At the DFT-r2SCAN level, a Fe substitutional on Si in alpha-cristobalite SiO2 (space group P41212, No. 92) (12.5% Fe substitution) shows a net spin magnetic moment per cell of 4 μ_B and a maximum site-projected spin moment of 3.084 μ_B. At the DFT (LDA) level, a Mg substitutional on Tl in HgTl2SnI4 (space group C2/m, No. 12) (25% Mg substitution) (remark: doubtful: the cells may differ in a second way, such as a distortion that only some of them made, so their differences needn't come from the stated change) shows a net spin magnetic moment per cell of 0.998 μ_B and a maximum site-projected spin moment of 0.252 μ_B. At the DFT-r2SCAN level, a Se substitutional on Cl (site 1 of 2) in Na2PbMnCl6 (space group R3, No. 146) (sublattice concentration 1/24) shows a net spin magnetic moment per cell of 19 μ_B and a maximum site-projected spin moment of 4.566 μ_B. According to SCAN+rVV10, a Bi substitutional on Mo in W2MoTe6 (space group P-6m2, No. 187) (sublattice concentration 1/4) (remark: doubtful: the moment doesn't fit the electron count, so bands are partly filled on this k-mesh) has a net spin magnetic moment per cell of 1.222 μ_B and a maximum site-projected spin moment of 0.251 μ_B. According to DFT (LDA), Pb substituting for In (site 4 of 4) in In2SiO5 (space group P-1) (1 in 8) (remark: doubtful) has a net spin magnetic moment per cell of 0.332 μ_B and a maximum site-projected spin moment of 0.082 μ_B. According to DFT-PBEsol, S substituting for F in LaCrF6 (space group Fm-3m) (1 in 24) has a net spin magnetic moment per cell of 11 μ_B and a maximum site-projected spin moment of 2.481 μ_B. According to DFT-r2SCAN, a Ti substitutional on Bi in SrBiO2Br (space group P21/m, No. 11) (sublattice concentration 1/6) has a net spin magnetic moment per cell of 1 μ_B and a maximum site-projected spin moment of 0.526 μ_B. According to SOGGA11-X, a Se substitutional on Cl in Cs2TlRhCl6 (space group Fm-3m, No. 225) (sublattice concentration 1/24) has a net spin magnetic moment per cell of 1 μ_B and a maximum site-projected spin moment of 0.516 μ_B. At the DFT (LDA) level, a neutral Al monovacancy (site 1 of 2) in BaAl2S4 (space group P4/nbm, No. 125) (cell size N_atoms = 28) shows a net spin magnetic moment per cell of 1 μ_B and a maximum site-projected spin moment of 0.231 μ_B. At the DFT-PBEsol level, a Mg substitutional on In (site 4 of 6) in In6PAs4Sb (space group P3m1, No. 156) (sublattice concentration 1/18) (remark: doubtful) shows a net spin magnetic moment per cell of 0.291 μ_B and a maximum site-projected spin moment of 0.022 μ_B. At the mTASK level, an Au substitutional on Pd in PdSiS3 (space group C2/m, No. 12) (sublattice concentration 1/6) shows a net spin magnetic moment per cell of 0.995 μ_B and a maximum site-projected spin moment of 0.319 μ_B. At the EV93 level, a neutral F monovacancy (5-fold site) in CsF2 (space group I4/mmm, No. 139) (cell size N_atoms = 30) shows a net spin magnetic moment per cell of 1.001 μ_B and a maximum site-projected spin moment of 0.474 μ_B.